Calculated properties

* Ti₄Sb₃ (titanium antimonide) [I4̄3d], (3 1 0) facet: r2SCAN surface energy 1.1 J/m²
* CdUF6 [Fm-3m], (100) surface: r2SCAN+rVV10 surface energy 0.3 J/m²
* chalcopyrite-type zinc silicon phosphide: evGW0 from r2SCAN least direct gap by evGW0 2.23 eV; vs lab value: smallest direct gap 3.03 eV (80 K, thermoreflection)
* Ca₃Al₃SbSi₂O₁₄ [P321], point defect Cuᵢ: r2SCAN, against HSE06's band edges defect's donor level, below the conduction-band bottom 1.08 eV, defect's acceptor level, above the valence-band top 4.92 eV, defect's deepest level, from the nearer band edge 2.18 eV
* TaRhSn [F-43m], (210) surface: r2SCAN surface energy 2.1 J/m²
* CuSn₂Sb₃ (copper tin antimonide) [Cc]: r2SCAN+rVV10 elongation of the equilibrium shape 1.04, flatness of the equilibrium shape 1.02, share of the equilibrium shape on its main form of face 17 %, mean surface energy of the equilibrium shape 0.637 J/m², formation energy of a 5 nm particle 0.185 eV per atom, sphericity of the equilibrium shape 0.95
* MnSn₈Ge₁₅O₄₈ [P1]: r2SCAN density 4.96 g/cm³, energy above competing phases 99 meV/atom, cohesive energy 4.85 eV/atom
* Y₄CdS₂ (yttrium cadmium sulfide) [Cmcm]: r2SCAN elongation of the equilibrium shape 1.11, flatness of the equilibrium shape 1.03, share of the equilibrium shape on its main form of face 52 %, mean surface energy of the equilibrium shape 0.975 J/m², formation energy of a 5 nm particle -1.237 eV per atom, sphericity of the equilibrium shape 0.90
* Ta₄N₅ (tantalum nitride) [I4/m], point defect Fᵢ: r2SCAN binding energy of one added F atom 0.10 eV, volume that one added F atom takes up 6.2 Å³, change of the cell's net moment with one F atom added 0.00 μB
* B20 cobalt monogermanide [P2₁3], NM calculation: r2SCAN density 9.10 g/cm³, cohesive energy 4.32 eV/atom, states at Fermi level 0.23 per eV per atom; vs lab value: CoGe (Ni3Sn4 type, C2/m): density 8.24 g/cm³ (pycnometric)
* intermetallic Zr₂RhCu [Fm3̄m], (1 1 0) facet, slab: large: r2SCAN adsorption energy of H2O by r2SCAN -0.95 eV, adsorption energy of NH3 by r2SCAN -1.16 eV, adsorption energy of H2O less that of NH3 by r2SCAN 0.208 eV
* Y6WO12 [R-3], (0001) surface: DD-RSH-CAM, as a correction to r2SCAN+rVV10 ionisation energy by DD-RSH-CAM 7.88 eV, electron affinity by DD-RSH-CAM 2.14 eV
* LaSb₃Se₆ [P2₁/m]: r2SCAN+rVV10 volume 29 Å³ per atom
* Ag3SnTe3 [R-3], (2-1-13) surface: r2SCAN work function 5.0 eV
* Mn₅SnCl₁₂ (manganese tin chloride) [C2/m]: r2SCAN+U+rVV10 shear modulus 12 GPa, Young's modulus 30 GPa
* intermetallic GdZn [Pm3̄m], (1 0 0) facet: r2SCAN surface energy 1.3 J/m²
* intermetallic LaIn₅ [Cmmm]: r2SCAN+rVV10 volume 26 Å³ per atom
* intermetallic Ca₄ZnIn₃ [P4/mmm]: r2SCAN volume 27 Å³ per atom
* Ga2V4O9 [P-3c1]: r2SCAN theoretical band gap 0.3 eV
* Sc4Pb2C [I4/mmm]: r2SCAN bulk modulus 80 GPa
* luzonite-type In₀.₂₅Ga₀.₇₅N: r2SCAN density 6.39 g/cm³, energy above competing phases 55 meV/atom, cohesive energy 4.22 eV/atom
* zinc indium sulfide [R3m]: r2SCAN+rVV10 bulk modulus 52 GPa
* boron monoselenide [R3̄m], (0001) facet: r2SCAN+rVV10 ionization energy 5.4 eV
* Sc3ZrGe3 [R3c]: r2SCAN formation energy -0.9 eV per atom